Simulation summary

At the DFT (LDA) level, Pt4Sn3GeSe4 (P1) (remark: doubtful: it includes the strain energy of another functional's geometry) shows a mixing energy relative to PtSnSe and PtGeSe in the Pca21 structure of 14.66 meV atom⁻¹.
According to DFT-HSE06, trigonal PtAgBi2(10-10) (P-3m1, no. 164) (3.8 Å thick film) (remark: doubtful: it includes the strain energy of another functional's geometry) has a specific surface energy of 0.42 J/m2.
According to WC, the (001) surface of Zn2WO4 (C2/c) (4.3 Å film) (remark: doubtful: the cells may differ in a second way, such as a distortion that only some of them made, so their differences needn't come from the stated change) has an E_vac − E_CBM of 3.95 eV.
According to r2SCAN+SOC, lead at a substitutional site (Pb_W) (12-fold site) in A15 W (1 out of 32) has an electronic density of states near the Fermi level (within about 0.4 eV) of 0.489 states/eV per atom.
According to BEEF-vdW, S substituting for Te (site 2 of 2) in Pd13Te3 (Fd-3m) (1 in 6) (remark: doubtful: it includes the strain energy of another functional's geometry) has an energy of substitution of 0.95 eV.
At the DFT-r2SCAN level, arsenic-site phosphorus (P_As) (site 2 of 2) in a sheet of As2S2Se (1 out of 8) (remark: doubtful) shows an E_vac − E_CBM of 3.56 eV.
According to WC, a neutral silicon-site vacancy (V_Si) (site 6 of 6) in monoclinic ordered Sn0.1Ge0.3Si0.6 (Cm, no. 8) (30-atom host supercell, chemical potentials taken from the elemental phases) (remark: doubtful: it includes the strain energy of another functional's geometry) has an E_form of 2.48 eV.
According to DFT-r2SCAN, Ba substituting for Ca in CaB2H8 (P42/m) (1 in 4) has a lattice parameter a of 6.789 Å, a unit cell dimension c of 4.535 Å, an average distance from the dopant site to its 20 nearest neighbors of 2.849 Å and a volumetric strain based on volume per atom of 7.922 %.
According to MACE-MPA-0 (machine-learned potential), CoCu2Al2 (I4mm) has a lowest q = 0 optical phonon frequency ν_opt (minus sign if imaginary) of 124.8 1/cm.
At the DFT-r2SCAN level, Ga substituting for Al (next to 8 Al and 6 Mo) in Mo4Al3 (I4/mmm) (1 in 15) shows an energy of substitution of 0.30 eV.
According to DFT (LDA), the (100) surface of Ca4Mg (I4/m) (9.6 Å film) has an electronic density of states near the Fermi level (within about 0.2 eV) of 1.220 states/eV per atom.
According to PET-OMat-S (machine-learned potential), rhombohedral Sc4NiPt3Se14 (R-3m, no. 166) has a compression modulus of 86 GPa.
At the DFT-HSE06 level, tetragonal ThAu2Si2(100) (I4/mmm, no. 139) (6.5 Å thick film) (remark: doubtful: it includes the strain energy of another functional's geometry) shows a specific surface energy of 1.27 J/m2.
At the DFT-HSE06 level, cubic TaH2(111) (Fm-3m, no. 225) (20.8 Å thick film) shows a calculated VBM–CBM gap of 0.00 eV.
According to DFT-r2SCAN, orthorhombic Rh6Ni5Pt3 (Amm2, no. 38) (remark: doubtful) has an atomic volume of 13.2 Å3/atom.
At the PET-OMat-S (machine-learned potential) level, tetragonal Sc4ZrNi5(110) (P4/mmm, no. 123) (4.4 Å thick film) shows a specific surface energy of 1.13 J/m2.
According to DFT-HSE06, hexagonal CaY2Cu6(10-10) (P6/mmm, no. 191) (12.5 Å thick film) (remark: doubtful) has an electronic density of states near the Fermi level (within about 0.2 eV) of 0.476 states/eV per atom.
At the mTASK level, trigonal Ti9Al3C2N (P-3m1, no. 164) shows an electronic density of states near the Fermi level (within about 0.4 eV) of 0.683 states/eV per atom.
At the rev-vdW-DF2 level, hexagonal B6P5N (P-62m, no. 189) (remark: doubtful) shows a hole effective mass (harmonic mean over directions) of 0.200 m₀.
According to PET-OMat-S (machine-learned potential), orthorhombic ordered Ta0.5Nb1.5C (Pmc21, no. 26) has a Hill shear modulus of 103.8 GPa, a Hill-averaged Young's modulus of 271.2 GPa, a largest normal-mode wavenumber at the simulation cell's Brillouin-zone center of 639.6 1/cm, a mixing energy relative to Nb2C and Ta2C in the Pnma structure of 3.507 meV atom⁻¹, a ν_VRH of 0.306 and a polycrystalline longitudinal sound velocity of 6.276 km/s.
According to DFT-PBEsol, orthorhombic Zr3S (Cmcm, no. 63) has an E_f of -0.93 eV atom⁻¹.
According to DFT-r2SCAN, zinc-site copper (Cu_Zn) (site 1 of 4) in trigonal Mg3HgZn4Te8 (P3m1, no. 156) (1 out of 12) has an energy of substitution of 1.49 eV.
According to DFT-r2SCAN, orthorhombic Ca3Zn (Pnma, no. 62) has an E_f of -0.12 eV atom⁻¹.
According to DFT-r2SCAN, iridium-site titanium (Ti_Ir) in cubic NaBaIrH6 (F-43m, no. 216) (1 out of 4) has a total magnetization of the cell of 0.999 μ_B and a largest local spin magnetic moment μ_spin of 0.756 μ_B.
At the DFT-HSE06 level, CaRhGeSi2 (I4mm) shows a calculated VBM–CBM gap of 0.00 eV.
According to HISS, the (101) surface of NbSiSb (P4/nmm) (13.3 Å film) has an electronic density of states near the Fermi level (within about 0.2 eV) of 0.398 states/eV per atom.
According to DFT-r2SCAN, rhombohedral Ta2Mo3(0001) (R-3m, no. 166) (13.9 Å thick film) has an average nearest-neighbor distance of 2.677 Å, a slab thickness between the outermost nuclei of 12.58 Å and a minimum atomic pair distance r_min of 2.534 Å.
According to DFT-HSE06, orthorhombic Ta2Ti3C5(010) (Immm, no. 71) (4.4 Å thick film) has an electronic density of states near the Fermi level (within about 0.2 eV) of 0.273 states/eV per atom.
At the DFT (LDA) level, orthorhombic CaAg2GeF8(010) (Cmmm, no. 65) (3.8 Å thick film) shows an E_vac − E_CBM of 4.42 eV.
According to vdW-DF2, indium-site aluminum (Al_In) in cubic PdIn (Pm-3m, no. 221) (1 out of 16) has an energy of substitution of -0.71 eV.
According to DFT-PBEsol, tetragonal Pd20AgAu3 (I4/mmm, no. 139) has an E_f of -0.02 eV atom⁻¹.
At the BEEF-vdW level, tetragonal Sc3Ni2Ga(110) (P4/mmm, no. 123) (6.7 Å thick film) shows a WF of 3.80 eV.